Calculated properties

r2SCAN predicts that neutral V_S in FeRbS2O8 (P-3) (36-atom cell) (remark: not the ground state) has a largest spin moment on one atom of 4.087 μB.
LDA predicts that indium gallium telluride (In2GaTe3) (C2/m) has a volume of 27.2 Å³ per atom.
PBEsol gives a thin (110)-oriented layer of Mn-Fe-Al compound MnFeAl2 (about 8 Å thick, with In for the outermost Al) a net magnetic moment of 0.97 μB per atom.
PBEsol gives cesium rubidium selenide (Cs3RbSe12) (P1) a formation energy of -0.52 eV per atom.
Experiment gives Ga2O3 (R-3c) a band gap of 5.1 eV (α, corundum). r2SCANh gives alpha-Ga2O3 a calculated widest gap near the Fermi level of 4.456 eV and a calculated gap between filled and empty levels of 4.456 eV.
PBEsol predicts that a (010)-oriented surface of lanthanum molybdenum oxide (LaMoO4) (C2/c) (11.4 Å film) has a surface energy of 0.88 J/m².
MS-B86bl gives neutral Zr_Sc in Sc-Zr-Al compound Sc2ZrAl5 (I4/mmm) (32-atom cell, from the pure elements) (remark: doubtful: it includes the strain energy of another functional's geometry) a formation energy of -0.14 eV.
LDA (VWN) predicts that a thin (0001)-oriented layer of Pt-Cu compound Pt2Cu (about 13 Å thick, with Ni for the outermost Pt) has a spin polarisation near the Fermi level of -61.37 % and a largest spin moment on one atom of 0.623 μB.
PBEsol gives Sb_Se (next to 1 La, 3 Na and 2 Y) in sodium lanthanum yttrium selenide (Na2LaYSe4) (P2/m) (1 in 16) a calculated widest gap near the Fermi level of 0.992 eV and a calculated gap between filled and empty levels of 0.000 eV.
PBEsol predicts that Bi substituting for Zn (site 3 of 3) in α-Zn3P2 (P42/nmc) (1 in 24) has a substitution energy of 1.85 eV.
PBEsol predicts that a (100)-oriented NbGeAs surface (P4/nmm) (7.1 Å film) has a calculated band gap of 0.00 eV.
r2SCAN predicts that hafnium antimonide (HfSb) (P213) has a formation energy of -0.61 eV per atom.